dissociative ionization of gaseous C$_2$F$_6$ into C$_2$F$_5$ + F⁺ + 2 e⁻ by electron impact, parent molecule: hexafluoroethane
functional: CCSD(T)//ωB97X-D3(BJ)
thermodynamic energy threshold E$_{thr}$ at 0 K: 22.70 eV

BF⁺ + H + 2e⁻ channel in electron ionization of gaseous BHF
functional: PBE0-D3(BJ)//ωB97X-D3(BJ)
remark: not checked against measurements
thermodynamic energy threshold E$_{thr}$ at 0 K: 13.08 eV